Simulation summary

Compound	Symmetry	Theory	Remark	Result
tetragonal Cd1 Se4 Sn3	P4/mmm	HSE03	without LO-TO splitting	maximum zone-center phonon frequency (no LO-TO splitting) 147 1/cm
tetragonal BaTe₃ (barium tritelluride)	P-42₁m	HSEsol+SOC	-	calculated bandgap 1.04 eV